DFT results

| compound | case | theory | remark | In 1s binding energy shift without final-state effects, relative to the In average in the defect-free film [eV] | initial-state contribution to the In 1s binding energy shift, referenced to the same atom with no defect present [eV] |
|---|---|---|---|---|---|
| amorphous In-Ga oxide (In:Ga = 1:1) | In atom (bonded to 7 O; 3.31 Å from the defect) at an O vacancy (charge +2; the missing O was bonded to 3 In; nearest metals In at 1.9 Å, In at 2.3 Å, In at 2.4 Å, In at 3.1 Å and Ga at 3.2 Å) | DFT (r2SCAN) | not checked against measurements; a learned potential made the glass; without the cell's charged background, about 0.2 eV higher per unit of positive charge; with the core hole its sign may differ | 0.17 | 0.05 |
| amorphous In-Zn-O with In:Zn = 1:5 | In atom (with a share of the trapped electrons; neighbours O at 2.20, 2.20, 2.25 and 2.46 Å; nearest metal Zn at 2.85 Å; 3.07 Å from the defect) at interstitial H (charge -1; as a hydroxyl; nearest metals Zn at 2.3 Å, Zn at 2.4 Å, Zn at 2.4 Å, Zn at 2.5 Å and In at 2.8 Å) | DFT (r2SCAN) | not checked against measurements; a learned potential made the glass; it may ionize in a larger cell; metals trap two of the electrons, and in HSE06 such forms are almost never as stable as charge +1; without the cell's charged background, about 0.2 eV higher per unit of positive charge; with the core hole its sign may differ | 0.36 | -0.02 |